Computed values

γ-TeO2; r2SCAN meta-GGA; magnetization M 0.00 μB per atom